Computed values

At the PBEsol0 level, Cd₄HgS₂Se₃ (Cm, monoclinic) shows a calculated largest gap near EF of 1.549 eV and a calculated E_LUMO − E_HOMO of 1.549 eV.
According to r2SCAN, Cr-site Cu (Cu_Cr) in V₃Cr₂ (I4/mmm, tetragonal) (site fraction 1/10) has a cell length a of 2.909 angstrom, a c-axis lattice parameter of 14.64 angstrom, a mean distance between the dopant and its 8 nearest neighbours of 2.567 angstrom and a lattice volume change on a per-atom basis of 0.139 %.